Q: What does r²SCAN give for VO(AsO4) (space group P21/c)?
A: The electronic permittivity by r2SCAN is 4.19.

Q: What does r²SCAN give for DyS (space group P63/mmc, no. 194)?
A: The formation energy is -2.26 eV/atom.

Q: What does r²SCAN give for the WZnSrBaO6 (331) surface (space group F-43m, no. 216) (remark: perhaps lowered by a distortion)?
A: The surface energy is 1.11 J/m2.

Q: What does r²SCAN give for the (100) surface of CaPd5P2 (space group Immm)?
A: The work function is 4.36 eV.